crystal & case & method & remark & result \\
\hline
gaseous Zr(vinyl)Cl2 & name: dichloro(vinyl)zirconium & ωB97M-V//ωB97X-D3(BJ) & not checked against measurements & adiabatic ionization energy 7.05 eV \\
gaseous FCO & name: fluoroformyl radical & PBE0-D3(BJ)//ωB97X-D3(BJ) & - & adiabatic ionization energy 9.45 eV \\
gaseous TiI & name: titanium monoiodide & r²SCAN-D4//ωB97X-D3(BJ) & not checked against measurements & adiabatic ionization energy 6.90 eV; adiabatic electron affinity 1.01 eV \\
gaseous TiCl2(NMe2) & name: dichloro(dimethylamido)titanium & ωB97M-V//ωB97X-D3(BJ) & not checked against measurements & adiabatic ionization energy 7.77 eV; vertical electron affinity EA_v 0.79 eV; adiabatic electron affinity 1.25 eV; vertical electron detachment energy of the anion 1.61 eV \\